We ran r²SCAN+SOC on Rh2WO6(001) in P4_2/mnm, no. 136 (slab thickness = 4.5 Å) and found that its CBM depth below vacuum is 4.84 eV.
We ran HSE06 on PtSi3P2 in P1 and found that its theoretical largest gap near EF is 1.024 eV and its theoretical ε(lowest unoccupied) − ε(highest occupied) is 1.024 eV.
When substitutional Cu on the Hg site (Cu_Hg) in Hg3AsS4Br in P6_3mc, no. 186 (substitution level 1/12) is calculated with HSE06 (remark: doubtful: it relaxed to a cell whose proportions differ from the given one's by over 8%), the substitution energy is 0.64 eV.
When ScSnO2 in R-3m, no. 166 is calculated with MS1, the electronic DOS in a window of about ±0.2 eV centered on the Fermi energy is 0.102 states/eV per atom.
We ran PBEsol on substitutional Cl on the Br site (Cl_Br) (site 1 of 3) in Rb2CuBr3 in Pnma, no. 62 (substitution level 1/24) and found that its substitution energy is -0.27 eV.
When BaFeCoP2 in I-4m2 is calculated with HSE06, the electronic DOS in a window of about ±0.2 eV centered on the Fermi energy is 0.255 states/eV per atom.
When substitutional Pb on the Sn site (Pb_Sn) in Ba3MnSn2O9 in P-3m1, no. 164 (substitution level 1/4) is calculated with SOGGA, the net μ_spin per cell is 6 Bohr magnetons and the highest spin moment of any atom is 2.676 Bohr magnetons.
When TiFeAl2 in F-43m is calculated with AM05, the theoretical Eg is 0.55 eV.
When substitutional S on the N site (S_N) (site 1 of 2) in Y5TiN6 in C2/m, no. 12 (substitution level 1/18) is calculated with r2SCAN, the a is 5.905 Å, the b is 10.24 Å, the lattice parameter c is 5.908 Å, the mean dopant-site bond length (CN = 6) is 2.585 Å and the change in cell volume per atom is 3.199 %.
When substitutional Sn on the Al site (Sn_Al) in Zr3AlC2 MAX phase in P6_3/mmc, no. 194 (substitution level 1/6) is calculated with r²SCAN+D3(BJ)+SOC, the electronic DOS in a window of about ±0.4 eV centered on the Fermi energy is 0.256 states/eV per atom.
When BaZnGa(010) in Pnma, no. 62 (slab thickness = 7.3 Å) is calculated with LDA (remark: doubtful: it includes the strain energy of another functional's geometry), the surface energy σ is 0.75 J m-2.
When ErTlSe2 in R-3m, no. 166 is calculated with PBEsol, the mean atomic volume is 27.3 Å3/atom.